Formula, Symmetry, Theory, Result
Ca2Au5Sn, I4mm, r2SCAN, reflectivity at 450 nm 70 %; reflectivity at 550 nm 72 %; reflectivity at 633 nm 71 %; reflectivity at 650 nm 70 %
tetragonal TaHfScO6, P42nm, HSE06, calculated VBM–CBM gap 5.12 eV